adsorbate-free Ru(10-10), recoil ejection of Ru from the surface, outward normal kick of 8.884 eV, Ru site with 10 Ru-Ru bonds to the surface, 0.68 Å down from the uppermost atom, 0.92 nm² surface cell at 0 K, one trajectory | r2SCAN molecular dynamics | displacement of Ru along the outward surface normal after 109.38 fs 3.51 Å | displacement of Ru along the outward surface normal after 139.52 fs 4.04 Å | displacement of Ru along the outward surface normal after 175.38 fs 4.52 Å | displacement of Ru along the outward surface normal after 223.38 fs 5.03 Å